First-principles data

crystal; symmetry; case; method; remark; result
Zr4GeN2; Cmcm; (130) slab; r2SCAN; on (130), next to Zr; "Ea(H2O* dissociation, r2SCAN) 0.14 eV; DFT-r2SCAN energy of side-by-side H2O dissociation products -2.91 eV; ETS for H2O dissociation in r2SCAN -0.716 eV"
Cu2Au; Cmcm; (010) slab; r2SCAN; on (010), O next to Au and Cu, H to Au; "Ea(H2O* dissociation, r2SCAN) 1.45 eV; kinetic barrier to dissociative adsorption of H2O gas with the r2SCAN meta-GGA 1.13 eV; ETS for H2O dissociation in r2SCAN 1.133 eV"
KIn2Bi3; P-421m; (101) surface; r2SCAN; on (101), next to Bi and K; "Ea(H2O* dissociation, r2SCAN) 1.19 eV; kinetic barrier to dissociative adsorption of H2O gas with the r2SCAN meta-GGA 0.63 eV; DFT-r2SCAN energy of side-by-side H2O dissociation products 0.44 eV; ETS for H2O dissociation in r2SCAN 0.632 eV"
Zr8N7; C2/m; (221) surface; r2SCAN; on (221), nearest to Zr; "Ea(H2O* dissociation, r2SCAN) 0.18 eV; ETS for H2O dissociation in r2SCAN -0.559 eV"
Ni7PdSi8; P-1; (-111) slab; r2SCAN; on (−111), O next to Si, H to Ni; "Ea(H2O* dissociation, r2SCAN) 0.52 eV; DFT-r2SCAN energy of side-by-side H2O dissociation products -1.42 eV; ETS for H2O dissociation in r2SCAN -0.042 eV"
Cu5Au4; I4/mmm; (110) surface; r2SCAN; on (110), O next to Cu, H to Au; "Ea(H2O* dissociation, r2SCAN) 1.44 eV; kinetic barrier to dissociative adsorption of H2O gas with the r2SCAN meta-GGA 1.06 eV; ETS for H2O dissociation in r2SCAN 1.058 eV"
VNi15Sn4; P4/mmm; (115) slab; r2SCAN; on (115), nearest to Ni and V; "Ea(H2O* dissociation, r2SCAN) 0.45 eV; DFT-r2SCAN energy of side-by-side H2O dissociation products -2.04 eV; ETS for H2O dissociation in r2SCAN -0.327 eV"
In4GeS3; I4/mmm; (001) slab; r2SCAN; on the InS side of (001), next to In; "Ea(H2O* dissociation, r2SCAN) 1.35 eV; kinetic barrier to dissociative adsorption of H2O gas with the r2SCAN meta-GGA 0.81 eV; DFT-r2SCAN energy of side-by-side H2O dissociation products -0.47 eV; ETS for H2O dissociation in r2SCAN 0.805 eV"
Zr4CN; Imma; (110) slab; r2SCAN; on (110), nearest to Zr; "Ea(H2O* dissociation, r2SCAN) 0.11 eV; ETS for H2O dissociation in r2SCAN -0.727 eV"
MnNiAs; Pnma; (210) slab; r2SCAN; on (210), O next to Mn, H to Ni; "Ea(H2O* dissociation, r2SCAN) 1.03 eV; kinetic barrier to dissociative adsorption of H2O gas with the r2SCAN meta-GGA 0.42 eV; ETS for H2O dissociation in r2SCAN 0.422 eV"
Cu15Ge4; I-43d; (111) surface; r2SCAN; on the Cu side of (111), next to Cu; "Ea(H2O* dissociation, r2SCAN) 1.13 eV; kinetic barrier to dissociative adsorption of H2O gas with the r2SCAN meta-GGA 0.54 eV; DFT-r2SCAN energy of side-by-side H2O dissociation products -0.78 eV; ETS for H2O dissociation in r2SCAN 0.541 eV"
β1-Cu3Al; Fm-3m; (110) slab; r2SCAN; on (110), O next to Al, H to Al and Cu; "Ea(H2O* dissociation, r2SCAN) 0.61 eV; kinetic barrier to dissociative adsorption of H2O gas with the r2SCAN meta-GGA 0.06 eV; DFT-r2SCAN energy of side-by-side H2O dissociation products -0.90 eV; ETS for H2O dissociation in r2SCAN 0.056 eV"